Calculated properties

Crystal & Space group & Functional & Remark & Result \\
\hline
C₁₄H₁₄ClN₃O & No. 2 & r2SCAN+rVV10 & - & nitrogen 2p occupation number per atom 3.7; VBM-referenced center of mass of the occupied N 2p partial DOS -5.03 eV; chlorine 3p occupation number per atom 5.1; VBM-referenced center of mass of the occupied Cl 3p partial DOS -3.67 eV \\
Fe₇Rh & No. 229 & r2SCAN meta-GGA & - & density of electronic states at εF 0.75 per eV per atom \\
CrVO4-type titanium(III) phosphate & No. 63 & r2SCAN+U & - & effective mass of electrons along the crystallographic b axis 3.7 m₀; electron effective mass me* along the a direction 4.6 m₀; me*[001] 7.3 m₀ \\
Ag₆PtF₁₂ & No. 148 & r2SCAN meta-GGA & - & mean atoms-in-molecules (AIM) basin volume for Ag 18.2 Å3; mean atoms-in-molecules (AIM) basin volume for Pt 12.5 Å3; mean atoms-in-molecules (AIM) basin volume for F 13.4 Å3 \\
Y2N & R-3m & r2SCAN+rVV10 & - & elastic modulus c11 194 GPa; elastic modulus c12 47.8 GPa; elastic modulus c13 26.9 GPa; elastic modulus c33 154 GPa; elastic modulus c44 8.9 GPa; elastic modulus c14 -11.4 GPa \\
NbO2 & P21/c & r2SCAN meta-GGA & - & mh* (28° from c*) 1.1 m₀; hole effective mass at 28° from the a axis 4.6 m₀; b-axis hole effective mass 5.5 m₀ \\
Tl₂CrF₆ & No. 164 & r2SCAN+U & - & calculated smallest direct band-gap energy Eg,dir 0.99 eV; calculated Eg (with SOC) 0.92 eV \\
Ag2Cr2O7 & P-1 & r2SCAN meta-GGA & - & valence-band separation Ev1 − Ev2 0.00 eV \\
Rb₃CrPu₂Se₆ & No. 12 & r2SCAN+rVV10 & - & magnitude of ms(Cr) with SOC 3.14 μB; magnitude of ms(Pu) with SOC 4.62 μB; total spin moment (SOC included) 12.70 μB per formula unit \\
Ag2RuF6 & P42/mnm & r2SCAN meta-GGA & - & electron density-of-states effective mass 15 m₀; conduction band effective density of states Nc at 300 K 1.5e+21 cm^-3; energy offset of the next same-spin conduction band 0.00 eV; energy separation to the opposite-spin conduction band minimum 1.37 eV; hole mass 4.9 m₀; hole DOS mass mdh 5.8 m₀ \\
Pt₅In & No. 12 & r2SCAN meta-GGA & - & density of electronic states at εF 0.96 per eV per atom \\
MgMn₂AlGe₂ & No. 99 & r2SCAN meta-GGA & - & reflectivity at 450 nm 49 %; reflectivity at 550 nm 55 %; reflectivity at 633 nm 51 %; reflectivity at 650 nm 50 % \\
Sc₂MgO & No. 166 & r2SCAN meta-GGA & metallic, and in good metals electrons carry most of the heat & electronic thermal conductivity from the Wiedemann–Franz law at 300 K 15 W/m·K; K/G 1.92; compressional wave velocity 6.62 km/s; shear wave velocity 3.67 km/s; Debye sound velocity vD 4.09 km/s; Debye temp. 471 K; κ_min 1.2 W/m·K \\
Ti₂VTe₄ & No. 12 & r2SCAN+rVV10 & - & bulk elastic modulus 57 GPa \\
Ho₃(SeO₃)₄F & No. 186 & r2SCAN meta-GGA & - & elastic modulus c11 105 GPa; elastic modulus c12 38.5 GPa; elastic modulus c13 32.2 GPa; elastic modulus c33 111 GPa; elastic modulus c44 32.7 GPa \\
Sc₂NiCu & No. 123 & r2SCAN meta-GGA & - & Sc-3d N(EF) per eV per Sc atom 0.72; Ni-3d N(EF) per eV per Ni atom 0.47; Cu-3d N(EF) per eV per Cu atom 0.13 \\
Ba₂NiAgN & No. 123 & r2SCAN meta-GGA & - & reflectivity at 450 nm 42 %; reflectivity at 550 nm 43 %; reflectivity at 633 nm 41 %; reflectivity at 650 nm 41 % \\
Sc₃Zr₂Al & No. 65 & r2SCAN meta-GGA & - & average volume per atom 22.4 Å3/atom \\
SrAg₂InS₄ & No. 121 & r2SCAN meta-GGA & - & mean net atomic charge of Ag from Bader analysis 0.47 e; mean net atomic charge of Sr from Bader analysis 1.58 e; mean net atomic charge of In from Bader analysis 1.32 e; mean net atomic charge of S from Bader analysis -0.96 e \\
Fe₂Cr₃O₁₂ & No. 2 & HSE06 hybrid DFT & - & calculated smallest direct band-gap energy Eg,dir 3.16 eV \\
Sc₂Ir₅Sn & No. 55 & r2SCAN meta-GGA & - & calculated band gap 0.00 eV \\
Mg₂NiSn₂ & No. 12 & r2SCAN meta-GGA & - & nickel 3d occupation number per atom 9.0; occupied Ni 3d band center relative to the Fermi level -1.87 eV; tin 5s occupation number per atom 1.6; occupied Sn 5s band center relative to the Fermi level -7.63 eV; tin 5p occupation number per atom 3.5; occupied Sn 5p band center relative to the Fermi level -3.01 eV \\
tungsten tetrachloride (WCl₄) & No. 2 & HSE06 hybrid DFT & - & largest sphere-integrated W moment magnitude 1.15 μB \\
HfZn₄ & No. 74 & r2SCAN meta-GGA & - & elastic modulus c44 31.1 GPa; elastic modulus c55 67.8 GPa; elastic modulus c66 39.8 GPa \\